DFT results

When KNi2S2 in I4/mmm is calculated with r²SCAN, the anisotropy field μ0H_A (self-consistent r2SCAN) is 9.1 T, the magnetic hardness parameter κ (self-consistent r2SCAN) is 3.57, the theoretical maximum BH product from self-consistent r2SCAN calculations is 25 kJ/m³ and the r²SCAN-calculated μ_0M_s is 0.36 T.